compound; symmetry; system; functional; remark; γ_surf [J/m²]
(001)-oriented RuCoNi surface; P21/m, No. 11; 12.3 Å film; PBEsol; -; 2.83
altaite (PbTe); -; (001) face, 9.7 Å film; CHGNet 0.3.0 (machine-learned potential); -; 0.08
(110)-oriented L10 PdNi surface; P4/mmm, No. 123; 5.6 Å film; PBEsol; -; 2.10
(11-20)-oriented LiBC surface; P63/mmc, No. 194; 4.1 Å film; r2SCAN; doubtful: it includes the strain energy of another functional's geometry; 3.07
In3Al2GaN6; Cm; (010) surface, 14.9 Å film; r2SCAN; -; 1.59
(110)-oriented BaMnAu2 surface; P4/mmm, No. 123; 9.7 Å film; MACE-MPA-0 (machine-learned potential); -; 0.22
In3PAsSb; Cm; (010) surface, 8.7 Å film; PW91; doubtful: it includes the strain energy of another functional's geometry; 0.42
(010)-oriented W3Mo2 surface; Fmmm, No. 69; 9.0 Å film; PBEsol; doubtful: it includes the strain energy of another functional's geometry; 3.58